According to r2SCAN meta-GGA, HfZr2GeO8 (I4/mmm) has a median energy of the optical transitions of 8.271 eV.
At the HSE06+BSE level, CdB2O3F2 (P31m) shows a refractive index at 589 nm with excitons of 1.814.
According to HSE06 hybrid DFT, 3R-LaCuO2 (-0.8% isotropic strain within the (10-10) plane) has a theoretical smallest direct gap of 3.933 eV, an energy relative to the unstrained cell of 1.472 meV/atom and a mean in-plane stress, positive in tension of -1.635 GPa.
According to r2SCAN meta-GGA, TaNb9 (P4/mmm) (-1% biaxial strain in the (001) plane) has a mean in-plane stress, positive in tension of -2.141 GPa.
At the PBE0 level, CS2 (Pa-3) (remark: doubtful: it includes the strain energy of another functional's geometry) shows an energy relative to the Cmce structure of 1601 meV/atom.
At the PET-OMat-S (machine-learned potential) level, V5Co7 (C2/m) shows a lowest optical phonon at the zone centre (negative if imaginary) of 89.76 cm⁻¹.
According to PET-OMAD-S+D3(BJ) (machine-learned potential), AlGaSe2 (Cm) has a bulk modulus of 38 GPa.
At the r2SCAN meta-GGA level, Hf3FeRh2 (P4/mmm) shows a volume of 16.7 Å³/atom.